Compound; Space group; Method; Remark; ΔH_f [eV per atom]; measured
HfSi4C4Sn; R3m; rev-vdW-DF2; -; -0.06; -
BAlN2; P-6m2; r²SCAN; -; -0.55; -
NbWSSe3; P3m1; PBE; doubtful: it includes the strain energy of another functional's geometry; -0.75; -
In4PN3; P-43m; PBE; -; 0.14; -
Hf3TiC4; Pm-3m; PBEsol; -; -0.96; -
Tm3GdCo14B6; P6/mmm; PBE+U; -; -0.42; -
Mg2HgZn3Te6; P3m1; PET-MAD-S 1.6 (machine-learned potential); -; -0.68; -
Mg4PdO6; R-3c; PBE; -; -1.88; -
TaInS2; P-6m2; PW91; -; -0.90; -
19H-SiC; P3m1; SCAN; doubtful: it includes the strain energy of another functional's geometry; -0.34; SiC (β, cubic, F-43m): formation enthalpy -65.3 kJ/mol (298 K)
InGaAs2; P3m1; PBE+D3; doubtful: it includes the strain energy of another functional's geometry; -0.26; -
ZrRuPdSi2; I-4m2; PBE; -; -0.77; -